DFT results

formula; system; theory; remark; stable charge with the Fermi level at the VBM of β-Ga2O3 [e]; stable charge with the Fermi level at the CBM of β-Ga2O3 [e]
N on O's site near the interface of amorphous Al2O3 on β-Ga2O3(-201); 1.1 Å into β-Ga2O3 from interface 1; HISS; "one site in one model; shallow levels aren't counted"; 1; -1